Calculated properties

Si(100)(2×1) with two I atoms per dimer (one on each Si), etch step (*Si)2(*SiI)SiI + I2(g) → (*Si)(*SiI)SiI2 + *SiI (I2 breaking the Si-Si back bond), cell area 1.18 nm² / rev-vdW-DF2//r2SCAN+rVV10 (remark: not checked against measurements; a ligand bridges two atoms, which the equation doesn't show; includes the strain of a crowded layer) / ΔE (separated reactants → product) 2.11 eV